Calculated properties

Crystal  Space group  Case  Functional  Result
Cu3Se2  Cmm2  -2.4% biaxial strain parallel to (001)  r²SCAN  maximum first-shell bond length around copper 2.593 angstrom; out-of-plane strain ε⊥ for the (001) orientation 3.067 %
Hf4AuCu  C2/m  -3% biaxial strain in the (001) plane  GGA-PBE  maximum first-shell bond length around copper 3.312 angstrom; out-of-plane strain ε⊥ for the (001) orientation 2.946 %
Ag9CuIn2Sn4  Cm  +3% [100] uniaxial strain  GGA-PBEsol  maximum first-shell bond length around copper 3.484 angstrom; mean transverse strain ε_trans -1.003 %
CuAlF4  Cmmm  -  PBE+D3(BJ)  maximum first-shell bond length around copper 2.171 angstrom
Cu6ZnBi  Pmm2  -  r²SCAN  maximum first-shell bond length around copper 3.245 angstrom
eta2-AlCu  C2/m  +1.6% uniaxial strain along [100]  GGA-PBEsol  maximum first-shell bond length around copper 2.743 angstrom; mean transverse strain ε_trans -0.376 %
CuInW2O8  P2  -1% [001] uniaxial strain  GGA-PBEsol  maximum first-shell bond length around copper 2.370 angstrom
Mn2Cu3  C2/m  +2% biaxial strain in the (001) plane  GGA-PBEsol  maximum first-shell bond length around copper 2.707 angstrom; out-of-plane strain ε⊥ for the (001) orientation -2.319 %
Ni4AuCuSn2  Amm2  -0.5% [100] uniaxial strain  GGA-PBEsol  maximum first-shell bond length around copper 2.833 angstrom; mean transverse strain ε_trans 0.207 %
Mn2Cu2GeSb  Pmm2  +2% biaxial strain parallel to (100)  GGA-PBEsol  maximum first-shell bond length around copper 2.828 angstrom; out-of-plane strain ε⊥ for the (100) orientation -1.961 %
TiCu  Amm2  -1% [100] uniaxial strain  r²SCAN  maximum first-shell bond length around copper 2.861 angstrom; mean transverse strain ε_trans 0.324 %
Cu2InGaO4  Pnnm  -1% biaxial strain parallel to (100)  GGA-PBE  maximum first-shell bond length around copper 1.850 angstrom; out-of-plane strain ε⊥ for the (100) orientation 0.898 %